{"compound": "h-BN", "space_group": "P63/mmc", "system": "Mg on B's site next to Si on B's site, at the measured lattice, charge +1, spin 1/2, about C1 symmetry, nucleus: B with 3 N at 1.43 to 1.44 Å, 1.43 Å from the atom with the most spin", "method": "r²SCAN on HSE06 geometries", "e²qQ/h for ¹¹B [MHz]": 3.76, "∫(ρ↑ − ρ↓) dV over the atom's Voronoi cell [electrons]": -0.003}